Calculated properties

- CH$_{2}$NC(CH$_{3}$)NC dissociation into CH$_{3}$CNCH$_{2}$ and CN on the Ni-terminated (100) surface of δ-Ni$_{2}$Si (lattice axes b < a < c): rev-vdW-DF2 TS N···C distance (bond cleavage) 2.07 Å, rigid-slab imaginary frequency at the first-order saddle point, given as a positive number 312 1/cm, q$_{ads}$(TS), net Bader charge -0.63 e, ΔZPE‡ (forward) -0.07 eV
- CNC(CH2)NC* dissociation into CH2CNC* and CN* on the Co/Si-terminated CoSi(100) surface: rev-vdW-DF2 TS N···C distance (bond cleavage) 2.01 Å, rigid-slab imaginary frequency at the first-order saddle point, given as a positive number 304 1/cm, q$_{ads}$(TS), net Bader charge -1.11 e, ΔZPE‡ (forward) -0.10 eV